| Formula | Space group | System | Functional | Remark | Elastic Debye temperature [K] |
|---|---|---|---|---|---|
| CaNiSi2 | #166 | - | hybrid DFT (HSE06) | - | 478.4 |
| MnFe2Zn | #123 | - | SevenNet-0 (machine-learned potential) | - | 414.5 |
| CdPbSSe | #160 | - | DFT (PBEsol) | - | 215.6 |
| B2 iron rhodium | - | - | DFT (PBEsol) | - | 416.3 |
| K2InBiI6 | R3 | - | DFT (r2SCAN) | - | 94.21 |
| Li2HgSiSe4 | I-42m | - | WC | - | 181.6 |
| Sc2HfIn | #123 | - | HSE12s | - | 295.2 |
| SrPdSn2 | #63 | - | DFT (PBEsol) | - | 207.6 |
| kesterite-type copper zinc silicon sulfide | - | - | DFT (PBEsol) | - | 389.9 |
| Cs2K2HgSb2 | R-3m | - | DFT (r2SCAN) | - | 90.35 |
| TiZrCN | #123 | - | DFT (PBEsol) | - | 816.1 |
| MgCd3Se3Te | #156 | - | DFT (r2SCAN) | - | 186.4 |
| Sr2PI | #166 | at the lattice parameters of Sr2AsI | hybrid DFT (HSE06) | - | 209.0 |
| Mg5Ag6Al | #71 | at the lattice parameters of Mg5Ag6In | DFT (r2SCAN) | - | 274.2 |
| FePt6Ni | #123 | - | EAM (force field) | - | 278.2 |
| Sr2CaNBi | #123 | - | SevenNet-0+D3(BJ) (machine-learned potential) | - | 240.9 |
| ScNi2TaO6 | #146 | - | DFT (r2SCAN) | - | 524.5 |
| MgCd2ZnS4 | #111 | - | DFT (PBEsol) | - | 268.4 |
| CdV2O4 | #63 | - | DFT (PBEsol) | not the ground state | 561.5 |
| Ti2CoIrGe2 | #26 | - | DFT (r2SCAN) | - | 411.5 |
| Ga2Al2AsSb3 | C2 | - | MACE-MPA-0 (machine-learned potential) | - | 262.1 |
| NaAlSiSe4 | #82 | - | DFT (PBEsol) | - | 202.5 |
| SrAu2 | #191 | at the lattice parameters of BaAu2 | DFT (r2SCAN) | - | 122.7 |
| Ti5Ir | C2/m | - | DFT (r2SCAN) | - | 392.4 |
| Fe3As | Pm-3m | - | DFT (PBEsol) | - | 217.7 |
| TiZnGa2 | P4/mmm | - | hybrid DFT (HSE06) | - | 438.9 |
| Y2HgAl | #123 | - | DFT (PBEsol) | - | 252.2 |
| Li2Y2SiS6 | Cc | - | DFT (PBEsol) | - | 280.9 |
| Mg3CdPbSeTe4 | #8 | - | DFT (PBEsol) | - | 100.1 |
| PbHgSe2 | R-3m | - | PET-OMAD-S (machine-learned potential) | - | 116.5 |
| HfTi2PdNi3As4 | #6 | - | DFT (PBEsol) | - | 380.2 |
| ZrTiPd2Si2 | #115 | - | DFT (PBEsol) | - | 398.1 |